We ran transition-state theory on r²SCAN+rVV10 on the reaction O-[C2H6ClSi]* + Hf(NMe2)4 → O-Hf(NMe2)3* + [C2H6ClSi]NMe2 (Hf(NMe2)4 = tetrakis(dimethylamido)hafnium) at a full inhibitor layer of dichlorodimethylsilane (bound by SiMe2Cl2 + H* → SiC2H6Cl* + HCl; 3.3 per nm²) on amorphous HfO2 surface bearing 6.7 OH groups per nm² (in-plane cell area 1.19 nm², pressure of the gas 10 Pa) (remark: not checked against measurements; a higher saddle may lie on the way; an unconfirmed saddle; one patch of a glass that a learned potential made; other bonds change too; the separated products may be too high; with estimated vibrations) and found that its log10(r_net / s⁻¹) per site at 150 °C, competing reactions neglected is -15.5, its log10(r_net / s⁻¹) per site at 250 °C, competing reactions neglected is -13.4 and its log10(r_net / s⁻¹) per site at 350 °C, competing reactions neglected is -12.0.

We ran transition-state theory on r²SCAN+rVV10 on the reaction [C2H2N3]* + Ru(tmm)(CO)3 → [C2H2N3]Ru(tmm)(CO)2* + CO (Ru(tmm)(CO)3 = tricarbonyl(trimethylenemethane)ruthenium) at a full inhibitor layer of 1,2,4-triazole (bound by triazole → C2H2N3* + ½ H2; 5.4 per nm²) on bare (111) face of copper (in-plane cell area 1.48 nm², pressure of the gas 10 Pa) (remark: not checked against measurements; an unconfirmed saddle; with estimated vibrations) and found that its log10(r_net / s⁻¹) per site at 150 °C, competing reactions neglected is -12.3, its log10(r_net / s⁻¹) per site at 250 °C, competing reactions neglected is -10.1 and its log10(r_net / s⁻¹) per site at 350 °C, competing reactions neglected is -8.6.

We ran transition-state theory on r²SCAN+rVV10 on the reaction [C6H5O]* + MoCl5 → Cl* + [C6H5O]MoCl4 at a full inhibitor layer of phenol (bound by phenol → C6H5O* + ½ H2; 5.6 per nm²) on clean TiN(100) surface (in-plane cell area 1.78 nm², pressure of the gas 10 Pa) (remark: not checked against measurements; from a constrained structure, not a true saddle; its electronic state is in doubt; the adsorbed precursor is ionized, so this holds only at about one per cell; the final products' energy is unknown; with estimated vibrations) and found that its log10(r_net / s⁻¹) per site at 250 °C, competing reactions neglected is -50.7, its log10(r_net / s⁻¹) per site at 400 °C, competing reactions neglected is -39.9 and its log10(r_net / s⁻¹) per site at 550 °C, competing reactions neglected is -33.0.

When the reaction Hf(MeCp)2Me2 → C14H19Hf* + H* (by C-H scission; Hf(MeCp)2Me2 = dimethylbis(methylcyclopentadienyl)hafnium) at a full inhibitor layer of butanethiol (bound by BuSH → C4H9S* + ½ H2; 5.7 per nm²) on bare (0001) face of ruthenium (in-plane cell area 1.57 nm², pressure of the gas 10 Pa) is calculated with transition-state theory on rev-vdW-DF2//r²SCAN+rVV10 (remark: not checked against measurements; from a constrained structure, not a true saddle; the final products' energy is unknown; with estimated vibrations), the log10(r_net / s⁻¹) per site at 150 °C, competing reactions neglected is -67.1, the log10(r_net / s⁻¹) per site at 250 °C, competing reactions neglected is -55.0 and the log10(r_net / s⁻¹) per site at 350 °C, competing reactions neglected is -46.6.

We ran transition-state theory on optB88-vdW//r²SCAN+rVV10 on the reaction SiH(NMe2)3 → Si(NMe2)3* + H* (SiH(NMe2)3 = tris(dimethylamino)silane) at a full inhibitor layer of aniline (bound by aniline → C6H6N* + ½ H2; 2.7 per nm²) on bare (110) face of tungsten (in-plane cell area 1.48 nm², pressure of the gas 10 Pa) (remark: not checked against measurements; with estimated vibrations) and found that its log10(r_net / s⁻¹) per site at 150 °C, competing reactions neglected is -14.0, its log10(r_net / s⁻¹) per site at 250 °C, competing reactions neglected is -12.1 and its log10(r_net / s⁻¹) per site at 350 °C, competing reactions neglected is -10.8.

When the reaction [C6H5N]H* + Ru(EtCp)2 → [C6H5N]Ru(EtCp)* + EtCpH (Ru(EtCp)2 = bis(ethylcyclopentadienyl)ruthenium) at a full inhibitor layer of aniline (bound by aniline → C6H6N* + H*; 2.7 per nm²) on amorphous Al2O3 with no terminating surface groups (in-plane cell area 1.11 nm², pressure of the gas 10 Pa) is calculated with transition-state theory on ωB97M-V//r²SCAN+rVV10 (remark: not checked against measurements; an unconfirmed saddle; one patch of a glass that a learned potential made; the separated products may be too high; with estimated vibrations), the log10(r_net / s⁻¹) per site at 150 °C, competing reactions neglected is -36.4, the log10(r_net / s⁻¹) per site at 250 °C, competing reactions neglected is -27.2 and the log10(r_net / s⁻¹) per site at 350 °C, competing reactions neglected is -22.8.

When the reaction O-[C10H23Si]* + Ru(EtCp)2 → O-Ru(EtCp)* + [C10H23Si]EtCp (Ru(EtCp)2 = bis(ethylcyclopentadienyl)ruthenium) at a full inhibitor layer of (dimethylamino)dimethyl(octyl)silane (bound by SiMe2(nOct)(NMe2) + H* → SiC10H23* + C2H7N; 2.8 per nm²), less one molecule per cell, on amorphous SiO2 surface bearing 4.1 OH groups per nm² (in-plane cell area 1.45 nm², pressure of the gas 10 Pa) is calculated with transition-state theory on ωB97M-V//r²SCAN+rVV10 (remark: not checked against measurements; from a constrained structure, not a true saddle; one patch of a glass that a learned potential made; the final products' energy is unknown; the reference layer relaxed to a lower form; the slab has a lower form; with estimated vibrations), the log10(r_net / s⁻¹) per site at 150 °C, competing reactions neglected is -60.3, the log10(r_net / s⁻¹) per site at 250 °C, competing reactions neglected is -49.4 and the log10(r_net / s⁻¹) per site at 350 °C, competing reactions neglected is -42.0.

We ran transition-state theory on rev-vdW-DF2//r²SCAN+rVV10 on the reaction Si-H* + GeCl4 → Si-Cl* + GeHCl3 on H-terminated Si(110) (one H per top-layer Si atom) (in-plane cell area 1.25 nm², pressure of the gas 10 Pa) (remark: this method missed its lab check on sticking probabilities) and found that its log10(r_net / s⁻¹) per site at 150 °C, competing reactions neglected is -16.0, its log10(r_net / s⁻¹) per site at 250 °C, competing reactions neglected is -12.9, its log10(r_net / s⁻¹) per site at 350 °C, competing reactions neglected is -10.7 and its log10(r_net / s⁻¹) per site at 450 °C, competing reactions neglected is -9.2.

When the reaction Hf(NMe2)4 → C8H23HfN4* + H* (by C-H scission; Hf(NMe2)4 = tetrakis(dimethylamido)hafnium) at a full inhibitor layer of acetylacetone (enol) (bound by Hacac → C5H7O2* + H*; 2.6 per nm²) on bare C54-TiSi2(001) (1.57 nm² cell, gas at 10 Pa) is calculated with transition-state theory on r²SCAN+rVV10 (remark: not checked against measurements; assumes that the H is carried off; other bonds change too; the slab has a lower form; with estimated vibrations), the log10(r_net / s⁻¹) per site at 150 °C, competing reactions neglected is -19.7, the log10(r_net / s⁻¹) per site at 250 °C, competing reactions neglected is -17.4 and the log10(r_net / s⁻¹) per site at 350 °C, competing reactions neglected is -15.7.

When the reaction Ru(EtCp)2 → C14H17Ru* + H* (by C-H scission; Ru(EtCp)2 = bis(ethylcyclopentadienyl)ruthenium) at a full inhibitor layer of aniline (bound by aniline + OH* → C6H6N* + H2O; 2.7 per nm²), less one molecule per cell, on amorphous MoO3 with 4.1 OH/nm² (model of the native oxide on Mo) (in-plane cell area 1.46 nm², pressure of the gas 10 Pa) is calculated with transition-state theory on HSE06-D3(BJ)//r²SCAN+rVV10 (remark: not checked against measurements; a structure isn't fully relaxed; from a constrained structure, not a true saddle; one patch of a glass that a learned potential made; the product can fall back, so it assumes a further step that takes 1 s; with estimated vibrations), the log10(r_net / s⁻¹) per site at 150 °C, competing reactions neglected is -11.2, the log10(r_net / s⁻¹) per site at 250 °C, competing reactions neglected is -11.7 and the log10(r_net / s⁻¹) per site at 350 °C, competing reactions neglected is -12.1.

We ran transition-state theory on rev-vdW-DF2//r²SCAN+rVV10 on the reaction AlCl3 → AlCl3* (between the inhibitors) at a full inhibitor layer of butanethiol (bound by BuSH → C4H9S* + ½ H2; 5.9 per nm²), less one molecule per cell, on bare (110) face of molybdenum (in-plane cell area 1.54 nm², pressure of the gas 10 Pa) (remark: not checked against measurements; from a constrained structure, not a true saddle; the top may be a constrained point on the way into the layer; with estimated vibrations) and found that its log10(r_net / s⁻¹) per site at 150 °C, competing reactions neglected is -2.6, its log10(r_net / s⁻¹) per site at 250 °C, competing reactions neglected is -2.1 and its log10(r_net / s⁻¹) per site at 350 °C, competing reactions neglected is -1.7.